First-principles data

When Rb2OsOCl5 in I4mm is calculated with HSE, the calculated band gap is 1.68 eV. When Au1 Ga2 Zn8 in C2/m is calculated with r²SCAN, the calculated band gap is 0.00 eV. When Ga1 Se2 in P-1 is calculated with HSE, the calculated band gap is 1.66 eV. We ran HSE on Co1 Ge2 La1 Pd1 in I-4m2 and found that its calculated band gap is 0.00 eV. When Sc4 Se1 Si1 Te2 in P2/m is calculated with HSE, the calculated band gap is 0.00 eV. We ran HSE on C10H10Cl2HgN6O2 in P-1 and found that its calculated band gap is 3.51 eV. When Ac2 Ca1 H8 in Immm is calculated with r²SCAN, the calculated band gap is 1.98 eV. We ran HSE on NaLiCdF4 in Imma and found that its calculated band gap is 6.24 eV. When LiUTa2N4 in P2/m is calculated with r²SCAN, the calculated band gap is 0.00 eV. When Cr1 Rh12 Zn3 in P4/mmm is calculated with HSE, the calculated band gap is 0.00 eV. We ran r²SCAN on CaAu2 in Imma and found that its calculated band gap is 0.00 eV. We ran HSE on montroseite VO(OH) and found that its calculated band gap is 2.43 eV. We ran HSE on Ca1 Hf1 O6 Y2 in R3 and found that its calculated band gap is 6.26 eV. We ran HSE on C6H14CuN2O6 in P2_1 and found that its calculated band gap is 3.91 eV. When Br3 Rb1 Sc1 in P6_3/mmc is calculated with HSE, the calculated band gap is 1.25 eV. We ran HSE on Ba3 O15 Ta4 Zr1 in P4/mbm and found that its calculated band gap is 3.82 eV. We ran HSE on Cs3 Nd2 Tb1 Te6 in C2/m (remark: 4f levels left out) and found that its calculated band gap is 1.88 eV. When Be2 F8 Fr3 in R-3m is calculated with r²SCAN, the calculated band gap is 0.00 eV. We ran HSE on Bi1 Cs4 Rb2 Sb1 in P-6m2 and found that its calculated band gap is 0.50 eV. We ran HSE on SrPdIn2Si in I4mm and found that its calculated band gap is 0.00 eV. When Ge1 Na3 O8 Rh3 in R-3m is calculated with HSE, the calculated band gap is 3.18 eV. We ran HSE on C12H12N2O8U in P-1 and found that its calculated band gap is 4.01 eV. When Mg30 Nb1 O32 V1 in P4/mmm is calculated with r2SCAN+U, the calculated band gap is 1.46 eV. We ran HSE on C16H14F3NO3 in P-1 and found that its calculated band gap is 4.39 eV.